Computed values

formula; case; method; remark; isotropic component of the ¹⁷⁷Hf hyperfine tensor [MHz]; ¹⁷⁷Hf anisotropic hyperfine parameter b (A∥ = a + 2b) [MHz]
monoclinic hafnium dioxide; Ba_Hf–C_O complex, charge +1, spin 1/2, on the O site with 3 Hf at a mean 2.08 Å, about C1 symmetry, nucleus: Hf with 7 O at 2.01 to 2.25 Å, 3.15 Å from the atom with the most spin; HSE06 hybrid DFT; "this charge is never the stable one; the isotropic part lacks core polarization"; 33.3; 2.17